formula; symmetry; case; functional; remark; result; measured
Nb3TiO8; P2/m; -; MACE-MPA-0 (machine-learned potential); -; bulk modulus 217 GPa; -
Nb3VC4; Pm-3m; -; PBEsol; -; "Poisson's ratio (Hill average) 0.216; longitudinal speed of sound in a polycrystal 9.088 km/s; transverse speed of sound in a polycrystal 5.470 km/s; elastic Debye temperature 821.7 K"; -
BeFeNi2; P4/mmm; +2.25% biaxial strain in the (001) plane, other dimensions held; PBEsol; -; "density of states within about 0.2 eV of the Fermi level 0.562 states/eV per atom; spin polarisation near the Fermi level -22.99 %; largest spin moment on one atom 2.716 μB"; -
B2AlAs3; Imm2; -; PBEsol; -; mean electron effective mass 0.33 m_e; -
Ge2Al2Te5; P-3m1; +1.2% biaxial strain in the (0001) plane; LDA; doubtful; density of states within about 0.2 eV of the Fermi level 0.137 states/eV per atom; -
CsBr; P63/mmc; -; PBE0; -; theoretical smallest direct gap 5.944 eV; CsBr (Pm-3m): band gap 7.3 eV
rutile TiO2; P42/mnm; +4.5% shear strain between [100] and [001]; GLLB-SC; -; theoretical smallest direct gap 3.784 eV; unstrained TiO2 (rutile, P42/mnm): smallest direct gap 3.2 eV
silica; #33; -2.25% axial strain along [001] at fixed cross-section; PBE; -; "mean distance to the nearest neighbour 1.626 Å; shortest distance from Si to its first shell of neighbours 1.626 Å; longest distance from Si to its first shell of neighbours 1.627 Å"; -